1. diffusion of the pair of substitutional Cl and a vacancy on Al sites in bulk L12 Al3Sc: r2SCAN meta-GGA (remark: not checked against measurements) activation energy for migration 1.60 eV
2. bare (0001)-oriented Ru, loss peak (mostly the C-H stretch of CH3 bonded to N; the 2nd highest in wavenumber of 3 such) in the infrared difference spectrum (after less before, reacting groups only, field normal to the surface, 20 cm-1 line width) of the step NMe2* → MeN=CH2* + H* (earlier: NMe2 is adsorbed alone), 1.0 nm² cell: r²SCAN+rVV10 (remark: not checked against measurements; the product may have lower forms) loss of infrared intensity per cell, expressed as that of a single line of equal height 7.6 km/mol
3. MoCl5 on clean β-Ga2O3(010), coverage 0.73 per nm², reacted: split into MoCl3 (on O) and 2 × Cl (on Ga), 2 Mo-Cl bonds opened: RPBE-D3//r²SCAN+rVV10 (remark: not checked against measurements; the surface is metastable, as it has a lower form; other products may be lower) reaction energy for chemisorption from the gas, with reaction at the surface (negative = exothermic) -4.66 eV
4. B in-diffusion at Ni/Si-terminated NiSi(111), axes b < a < c, 1.3 B atoms/nm², from its most stable site up to 2.15 Å deep to that 2.15 to 4.3 Å deep: BEEF-vdW on rescaled rev-vdW-DF2 geometries (remark: not checked against measurements; the saddle leads to a state with a displaced host atom; not the effective barrier, as the route passes a lower minimum that would trap the atom) energy of the saddle point relative to the starting site, without zero-point energy 1.13 eV
5. gaseous Al(NEt2)2, name: bis(diethylamido)aluminium: binary-encounter-Bethe (BEB) theory on G0W0 levels//ωB97X-D3(BJ) (remark: not checked against measurements) total electron-impact ionization cross section at 8 eV 0.149 Å², total electron-impact ionization cross section at 10 eV 1.14 Å², total electron-impact ionization cross section at 12 eV 2.26 Å², total electron-impact ionization cross section at 15 eV 5.65 Å², total electron-impact ionization cross section at 20 eV 12.9 Å², total electron-impact ionization cross section at 30 eV 23.3 Å²
6. N/Ag(111) with 6.9 N atoms nm⁻² adsorbed on the originally clean surface, reaction 1/2 N2(g) → N(surface), 0.86 nm² cell: rev-vdW-DF2//r²SCAN+rVV10 (remark: r2SCAN+rVV10 missed its lab check; a rebuilt layer, which a real surface needn't reach) average reaction energy from zero to this coverage 2.48 eV, average reaction energy from 4.6 per nm² to this coverage 2.14 eV
7. zircon-type ZrSiO4, yttrium–vacancy complex (Y_Zr–V_O), charge 0, spin 1/2, about Cs symmetry, nucleus: O with 1 Si at 1.63 Å and 2 Zr at 2.13 to 2.32 Å, 3.31 Å from the atom with the most spin, mean of 2 alike: HSE06 hybrid DFT (remark: this charge is never the stable one) ¹⁷O isotropic hyperfine coupling constant -3.38 MHz, anisotropic ¹⁷O hyperfine coupling constant b (A∥ = a + 2b) -1.59 MHz, Voronoi spin population of the atom 0.019 electrons, p-orbital spin population in the atom's PAW sphere 0.006 electrons
8. CoSi2 (Fm-3m), added S atom, having taken the site of one Co, which it pushed off: RPBE (remark: not checked against measurements; probably only metastable against splitting into two defects) relative formation energy of S (most stable site = 0) under extreme Co-rich conditions, at which a native defect forms at no energy cost 1.18 eV, relative formation energy of S (most stable site = 0) under extreme Si-rich conditions, at which a native defect forms at no energy cost 1.41 eV, formation energy relative to the most stable S site, at the midpoint of the chemical potential range 0.96 eV
9. Ta substituting for Hf at the 180° domain wall on (010) in ferroelectric orthorhombic (Pca2_1) HfO2, with the tetragonal pattern kept and the polar layers in register, charge +1, defect at (0, 0, 0) of the non-polar parent's cell, one defect per 53 Å² of wall, wall moving with oxygen staying in its cation tetrahedron: LDA on r²SCAN+rVV10 geometries (remark: not checked against measurements; uncorrected for its images' field, which can attract the wall; may be far too low, as this method favours a form midway through the step) Ea for the wall step through the defect, easier direction 0.380 eV, Eb (wall step through the defect, harder direction) 0.400 eV
10. amorphous GeSe, one He atom: PBE0-D3(BJ) on r²SCAN+rVV10 geometries (remark: not checked against measurements; a learned potential made the glass) E_sol (most stable site, vs. free gas, < 0 if bound, median of 5 cells) 0.05 eV
11. a bilayer of GaSe-type GaInS2 (S-Ga-In-S from the bottom) on GaSe in AbbA AbbA stacking, sites lettered from the bottom, anions in capitals, strained to a common lattice: r²SCAN+rVV10 (remark: not checked against measurements) stacking energy relative to AbbA BccB 70.90 meV per unit cell, interlayer gap Δz between the interfacial atomic planes 3.906 angstrom, out-of-plane potential difference (top minus bottom, in vacuum) -362.6 mV
12. reaction MoH2Cp2* → MoH2(Cp)* + (Cp)* on Mo(110): rev-vdW-DF2 (remark: it probably has a faster way to split) r(Mo···C) of the scissile bond in the transition structure 3.00 angstrom, magnitude of the TS imaginary frequency with the slab atoms held fixed 76 1/cm, net charge on the adsorbate at the saddle point (Bader partitioning) -1.45 e, zero-point energy correction to the forward activation energy -0.01 eV
13. gas-phase protolytic ligand exchange between RhCl3 and CH3C(O)OH forming Rh(CH3C(O)O)Cl2 and HCl: transition-state theory with Eckart tunneling on CCSD(T)//ωB97X-D3(BJ) (remark: the same calculation in ωB97M-V missed its lab check on rates; a ground state's spin is unsure; needs a change of spin, so may be far slower; overstated, as the saddle lies below the reactants; its basis overbinds saddles with such heavy atoms, so the barrier is probably too low) log₁₀ k∞ at 100 °C (singlet PES, k∞ in cm³ molec⁻¹ s⁻¹) -11.3, log₁₀ k∞ at 200 °C (singlet PES, k∞ in cm³ molec⁻¹ s⁻¹) -12.1, log₁₀ k∞ at 300 °C (singlet PES, k∞ in cm³ molec⁻¹ s⁻¹) -12.6, log₁₀ k∞ at 400 °C (singlet PES, k∞ in cm³ molec⁻¹ s⁻¹) -12.9
14. Si(100)-(2×1) with 0.5 ML NH2 and 0.5 ML H (one of each on every dimer, NH2 all on one side of the row), band of the umbrella of CH3 bonded to N (3 modes per cell) at the reacting site after the step N-H* + Hf(NEtMe)4 → N-Hf(NEtMe)3* + HNEtMe, 1.2 nm² cell: r²SCAN+rVV10 (remark: the product may have lower forms) intensity-weighted harmonic frequency ΣI_iω_i/ΣI_i 1434 1/cm
15. gas-phase reaction NbCl5 + CH3CH2OH → Nb(CH3CH2O)Cl4 + HCl: ωB97M-V//ωB97X-D3(BJ) (remark: this method missed its lab check on activation energies) ΔH‡ (298 K, singlet path, vs. separated reactants) -11.6 kJ/mol
16. bare MgO(100), ordered monolayer of the sulfonic acid C6H6O3S (R-SO3H → RSO3* + H*, R = phenyl, H* on a surface anion), 4.55 molecules per nm², 2 per cell: optB88-vdW on rev-vdW-DF2 geometries (remark: this kind of calculation missed its lab check; such changes were mostly too negative) ΔWF upon coating (vacuum-level offset, band bending not included) 0.12 eV
17. Pt adatom on freestanding monolayer 1T-ZrSe2: HSE06 hybrid DFT (remark: such sites, shapes and spins missed their lab check) nearest-neighbor distance of the Pt atom (to Se) in the +2 charge state 2.41 angstrom, elevation of the platinum atom above the sheet's outer plane of atoms with charge +2 0.37 angstrom, atomic charge of Pt by Bader partitioning, total charge +2 -0.36 e, overall spin moment when the charge is 0 0.0 μ_B, nearest-neighbor distance of the Pt atom (to Se) in the 0 charge state 2.44 angstrom, elevation of the platinum atom above the sheet's outer plane of atoms with charge 0 0.39 angstrom
18. c-BAs, Br on As's site: DD-RSH-CAM emission bandwidth at room temperature for hole capture by a center of charge 0 0.21 eV
19. N diffusion along the Σ3 (111)[1-10] symmetric tilt grain boundary in bcc Ta: DFT (PBEsol) (remark: the same calculation in r2SCAN missed its lab check) Q = E_f + Em along [1-10] (E_f = 0 if no defect must form) 2.46 eV, Q = E_f + Em along [11-2] (E_f = 0 if no defect must form) 2.46 eV, change in diffusion activation energy from bulk to boundary (direction of lowest activation energy) 0.91 eV, minimum Qgb plus segregation energy, relative to lattice diffusion 0.22 eV
20. alpha-Al2O3 (R-3c), C on O's site next to Zr on Al's site, charge -1, atom: Zr with 1 C at 1.96 Å and 5 O at 2.00 to 2.23 Å, part of the defect: HSE06 ΔSCF on r²SCAN geometries (remark: such values missed their lab check, which had only other elements) Zr 3d binding energy minus that of zirconium substituting for aluminum in charge state +1 -3.42 eV
21. an In dangling bond (backed by two P and one O) with added OH near the interface of HfO2 on In-terminated InP(001), 1.0 Å into the InP from interface 2, the lower cation-terminated (001) face of InP against HfO2: r2SCAN meta-GGA (remark: one site in one model; the carrier is trapped on other atoms nearby; the site was built around H, so may be tight; a lower structure may be missing; the passivant also bonds to other atoms; its depth differs with its charge; not checked against measurements) binding energy with respect to a gas-phase OH radical, positive when bound, with charge q = 0 before and after 3.89 eV
22. beta-Si3N4, germanium–hydrogen complex (Ge_Si–H_i), net spin 1 μB at charge -2 and 0 μB at charge -3, in a metastable form at charge -2: DD-r²SCAN (remark: it has rearranged away from the named sites; one charge is never the lowest (negative U); the pair isn't bound at some charges; such barriers missed their lab check, and real ones can be far lower) height of the crossing point above the initial-state minimum in the configuration coordinate diagram, electron capture at q = -2 0.00 eV, Marcus activation energy for electron capture by the defect in charge state -2 0.01 eV, Marcus hole-capture barrier, q = -3 2.18 eV
23. monoclinic HfO2 (P21/c, #14), sulfur–tungsten complex (S_O–W_Hf), in its lowest form at each charge: DD-r²SCAN (remark: its two charges lie on unlike sites or axes; not checked against measurements) (0/+) donor level above the valence band 3.48 eV, pressure dependence of the (+1/0) level above EV, d(ET − EV)/dP -57 meV/GPa, pressure coefficient of the energy separation from the (+1/0) level up to the CBM 65 meV/GPa
24. α-cristobalite SiO2(101) slab with 4.9 single Si–OH groups per square nanometer of surface, reaction O-Al(OMe)2* + H2O → O-Al(OH)(OMe)* + MeOH (co-reactant's ligand exchange; following O-H* + Al(OMe)3 → O-Al(OMe)2* + MeOH; the grafted Al is bonded to one O and one OH of the surface), 1.63 nm² cell: rev-vdW-DF2//r²SCAN+rVV10 (remark: not checked against measurements) adsorption energy prior to reaction (negative values indicate binding) -1.00 eV, final-state energy with the by-product desorbed, referenced to the isolated reactants 1.04 eV, energy of the separated products relative to the separated reactants for the best site identified 0.00 eV, E(adsorbed products before desorption) − E(separated reactants) -0.72 eV, desorption energy of the gaseous byproduct 1.76 eV
25. m-ZrO2, gallium–niobium complex (Ga_Zr–Nb_Zr), charge -1, spin 1/2, about C1 symmetry, nucleus: Zr with 7 O at 2.06 to 2.27 Å, 3.43 Å from the atom with the most spin: HSE06 hybrid DFT (remark: hardly checked against measurements for such a metal; the isotropic part is numerically unsure by about 3 MHz; the isotropic part lacks core polarization) ⁹¹Zr Fermi contact term A_iso -11.8 MHz
26. amorphous Ni55W45 with one added Re atom, relaxed from the largest voids, mean over sites: RPBE on r²SCAN geometries (remark: not checked against measurements; a learned potential made the glass; other atoms move most in some hops) insertion energy at the transition state of the easiest hop, with respect to bulk Re 2.67 eV
27. In-Ga-Zn oxide (amorphous, 2:1:3 metal atomic ratio), O atom (bonded to 4 In at 2.15 to 2.28 Å), defect-free, quenched sample 3: HSE06 on r²SCAN geometries (remark: such values missed their lab check; a learned potential made the glass) ¹⁷O quadrupolar coupling constant C_Q 1.00 MHz
28. Sc_Al in the Mo(110)/a-Al2O3/Mo(110) stack with 6.2 excess O per nm², 2.4 Å from the electrode's outer plane at interface 1, at a site bonded to 5 O, 8.9×10¹³ per cm²: LAK (remark: one site in one model; not checked against measurements) formation energy at the electrode's Fermi level (against hcp Sc and fcc Al) -1.24 eV
29. bixbyite Y2O3, zirconium–vacancy complex (Zr_Y–V_Y), charge -1, spin 1/2, on the Y site with 6 O at a mean 2.28 Å and the Y site with 6 O at a mean 2.28 Å, about C1 symmetry, nucleus: Y with 6 O at 2.23 to 2.32 Å, 2.3 Å from the atom with the most spin: r²SCAN on HSE06 geometries (remark: this charge is never the stable one; the isotropic part lacks core polarization) isotropic part of the ⁸⁹Y hyperfine tensor 6.85 MHz, A_dip(⁸⁹Y) (A∥ = A_iso + 2A_dip) -0.44 MHz
30. insertion channel of the gas-phase SiF2 + SiH2I2 reaction leading to SiH2ISiF2I: transition-state theory with Eckart tunneling on PBE0-D3(BJ)//ωB97X-D3(BJ) (remark: the same calculation in ωB97M-V missed its lab check on rates; may be far slower at low pressure) log₁₀[k∞(100 °C)/(cm³ molec⁻¹ s⁻¹)] -19.0, log₁₀[k∞(200 °C)/(cm³ molec⁻¹ s⁻¹)] -18.1, log₁₀[k∞(300 °C)/(cm³ molec⁻¹ s⁻¹)] -17.4, log₁₀[k∞(400 °C)/(cm³ molec⁻¹ s⁻¹)] -16.9
31. In1 P1, beryllium–vacancy complex (Be_In–V_P), charge 0, Cs symmetry, local vibrational mode: the 6th highest of 9, mostly of atoms other than the defect's Be, in a phonon gap: r2SCAN meta-GGA kinetic energy fraction of the mode localized on the larger contributor of the 2 P neighbors at 2.17 Å from the defect Be 0.19, squared amplitude of the normalised mass-weighted eigenvector on a P atom 2.17 Å from the defect Be, smaller of 2 such values 0.17, mode KE fraction on one nearby P 0.13
32. Si-C bond-breaking step in wet etching of low-k SiCOH (modeled by the Si(OH)3-CH3 cluster) by aqueous HF2⁻, 1 further explicit water, etchant at 1 mol/L, associative path: LC-ωPBE-D3(BJ)/SMD//B3LYP-D4 (remark: this method missed its lab check; with so few waters the separated reactants lie too high, so the etchant seems too reactive) G_rel of the reactant complex (RC) at 25 °C, with the infinitely separated reactants set to zero 13.6 kJ/mol, Gibbs free energy change at 25 °C from the separated reactants to transition state 1 (Si-F bond-forming step) 63.9 kJ/mol, G(adduct intermediate) − G(separated reactants) at 25 °C 47.1 kJ/mol, ΔG(isolated reactants → transition state 2) for Si–C cleavage accompanied by H transfer at 25 °C 159.1 kJ/mol, G_rel of the product complex (25 °C, reference: infinitely separated reactants) -72.4 kJ/mol